Computed values

InVP2Br2 in P-6m2, (0001) in-plane biaxial strain of -0.5%
functional: PBE+D3(BJ)
D(E) averaged from about 0.2 eV below to about 0.2 eV above E_F: 0.575 states/eV per atom
strain energy: 0.505 meV per atom
mean in-plane stress σ_∥ (positive = tensile): -0.637 GPa

SrNb2C2 in P2/m, (010) in-plane biaxial strain of -2%
functional: r²SCAN
D(E) averaged from about 0.2 eV below to about 0.2 eV above E_F: 0.397 states/eV per atom
strain energy: 13.49 meV per atom
mean in-plane stress σ_∥ (positive = tensile): -6.338 GPa

HfVSe2Te2, isolated sheet
functional: GGA-PBEsol
D(E) averaged from about 0.2 eV below to about 0.2 eV above E_F: 0.536 states/eV per atom
spin polarisation near the Fermi level: 70.28 %
maximum site-projected spin moment: 1.447 Bohr magnetons

NiAuIn in P6_3/mmc
functional: GGA-PBEsol
D(E) averaged from about 0.2 eV below to about 0.2 eV above E_F: 0.567 states/eV per atom

FeTaTe4 in P2/m
functional: LDA
D(E) averaged from about 0.2 eV below to about 0.2 eV above E_F: 0.583 states/eV per atom
spin polarisation near the Fermi level: -33.77 %
maximum site-projected spin moment: 0.838 Bohr magnetons

Ag2Cu2PF in P4mm, P = 10 GPa
functional: LDA
D(E) averaged from about 0.2 eV below to about 0.2 eV above E_F: 0.244 states/eV per atom

Co7Cu in C2/m, +1% uniaxial strain along [001], other dimensions held
functional: vdW-DF-C09
D(E) averaged from about 0.2 eV below to about 0.2 eV above E_F: 1.114 states/eV per atom
spin polarisation near the Fermi level: -71.79 %
maximum site-projected spin moment: 1.602 Bohr magnetons

TaReS2Te2 in P-6m2
functional: GGA-PBEsol
D(E) averaged from about 0.2 eV below to about 0.2 eV above E_F: 0.581 states/eV per atom